BaHgSe$_2$ (C2/m) by r2SCAN+rVV10 → density 6.27 g cm⁻³, ΔE vs. competing phases 115 meV/atom, cohesive energy per atom 3.34 eV atom⁻¹
MnCrS$_2$ (Pmc2$_1$) by r2SCAN+rVV10 → density 3.52 g cm⁻³, ΔE vs. competing phases 164 meV/atom, cohesive energy per atom 4.19 eV atom⁻¹, total density of states (TDOS) at E$_F$ 0.43 per eV per atom
KH2AsO4 (Cc) by r2SCAN+rVV10 → density 2.95 g cm⁻³, ΔE vs. competing phases -28 meV/atom, cohesive energy per atom 4.01 eV atom⁻¹ [experiment: KH2AsO4 (tetragonal, I-42d): density 2.867 g/cm³]
LaSn$_2$IBr$_6$ (P2$_1$) by r2SCAN+rVV10 → density 5.02 g cm⁻³, ΔE vs. competing phases 41 meV/atom, cohesive energy per atom 3.49 eV atom⁻¹